TiMg2O4 in P-3m1 by DFT (PBEsol) => lowest optical phonon at the zone centre (negative if imaginary) 89.91 cm⁻¹, mean electronic relative permittivity 3.513, long-wavelength refractive index (mean over directions) 1.874, birefringence (extraordinary less ordinary index) 0.068 [experiment: TiMg2O4 (cubic, Fd-3m): refractive index = 1.959 (at 589 nm)]
Cu3Au-type Pt3Cr, under biaxial strain of -0.75% in the (001) plane by BEEF-vdW => lowest optical phonon at the zone centre (negative if imaginary) 111.2 cm⁻¹
Ag2NaKC4N4 in P2/m, pressure: 2 GPa by hybrid DFT (HSE06) => lowest optical phonon at the zone centre (negative if imaginary) 30.93 cm⁻¹
InRhO4 in P2_1/c by SevenNet-l3i5 (machine-learned potential) => lowest optical phonon at the zone centre (negative if imaginary) 83.03 cm⁻¹
B4P2AsSb in P-4m2 by DFT (r2SCAN) => lowest optical phonon at the zone centre (negative if imaginary) 132.1 cm⁻¹
GaInB2N4 in I-42m, pressure: 4.5 GPa by DFT (PBEsol) => lowest optical phonon at the zone centre (negative if imaginary) 208.7 cm⁻¹, mean lattice thermal conductivity at 300 K 45.69 W/(m K), lattice thermal conductivity across the c axis at 300 K 46.70 W/(m K), lattice thermal conductivity along the c axis at 300 K 43.69 W/(m K), mean lattice thermal conductivity at 300 K with a single isotope of each element 46.68 W/(m K)
TiCdAg2Se2Te2 in Fmm2 by DFT (r2SCAN) => lowest optical phonon at the zone centre (negative if imaginary) 29.31 cm⁻¹
ScAgMgTe3 in Cm by DFT (PBEsol) => lowest optical phonon at the zone centre (negative if imaginary) 26.45 cm⁻¹, mean electronic relative permittivity 7.665, long-wavelength refractive index (mean over directions) 2.768
WTiCAs in P-6m2 by DFT (PBEsol) => lowest optical phonon at the zone centre (negative if imaginary) 76.56 cm⁻¹, resistivity from phonons at 300 K (in the basal plane) 47.68 μΩ cm, resistivity from phonons at 300 K (along c) 36.91 μΩ cm, electron-phonon coupling constant λ 0.661, electrons' mean free path at 300 K 3.617 nm
scheelite WCaO4, +3% uniaxial deformation along [001] by DFT (r2SCAN) => lowest optical phonon at the zone centre (negative if imaginary) 78.67 cm⁻¹
Na2Mg2PBi in P4mm by PET-MAD-S 1.6 (machine-learned potential) => lowest optical phonon at the zone centre (negative if imaginary) 67.92 cm⁻¹
tetragonal MoBaO4, [100] axis strained by +2.4%, remaining dimensions unchanged by DFT (PBEsol) => lowest optical phonon at the zone centre (negative if imaginary) 76.44 cm⁻¹, mean electronic relative permittivity 3.606, long-wavelength refractive index (mean over directions) 1.899
ordered PbSe1.5S0.5 in Fmm2 by vdW-DF-C09 => lowest optical phonon at the zone centre (negative if imaginary) -38.38 cm⁻¹
AlCr3 in Fm-3m by DFT (PBEsol) (remark: doubtful) => lowest optical phonon at the zone centre (negative if imaginary) 201.1 cm⁻¹
PdSe2Br6 in P-1 by HSE06+D3 => lowest optical phonon at the zone centre (negative if imaginary) 31.51 cm⁻¹
WZnCa2O6 in I4/m by PET-MAD-S 1.6 (machine-learned potential) => lowest optical phonon at the zone centre (negative if imaginary) -139.7 cm⁻¹
TaInO4 in Cmmm, +3% shear, axes [010] and [100] by DFT (PBEsol) => lowest optical phonon at the zone centre (negative if imaginary) 38.92 cm⁻¹, mean electronic relative permittivity 5.062, long-wavelength refractive index (mean over directions) 2.250
rocksalt GaTe, under biaxial strain of +0.75% in the (001) plane by DFT-LDA => lowest optical phonon at the zone centre (negative if imaginary) 76.06 cm⁻¹
ZnCaOS in P6_3mc, [11-20] axis strained by +1.5%, remaining dimensions unchanged by DFT (r2SCAN) => lowest optical phonon at the zone centre (negative if imaginary) 66.45 cm⁻¹, mean electronic relative permittivity 4.432, long-wavelength refractive index (mean over directions) 2.105
TiCu2Al in Fm-3m, +1.6% biaxial strain in the (001) plane, other dimensions held by hybrid DFT (HSE06) => lowest optical phonon at the zone centre (negative if imaginary) 136.7 cm⁻¹
GaInNAs in Pmn21, -1% biaxial strain in the (001) plane by DFT (PBEsol) => lowest optical phonon at the zone centre (negative if imaginary) 66.75 cm⁻¹
AsTe2 in C2/m by PET-OMAD-S+D3(BJ) (machine-learned potential) => lowest optical phonon at the zone centre (negative if imaginary) 19.24 cm⁻¹
CO2 in R-3m, pressure: 6 GPa by PBEsol+D3(BJ) => lowest optical phonon at the zone centre (negative if imaginary) 250.9 cm⁻¹
WNbMo6 in Amm2 by PET-OMAD-S (machine-learned potential) => lowest optical phonon at the zone centre (negative if imaginary) 143.5 cm⁻¹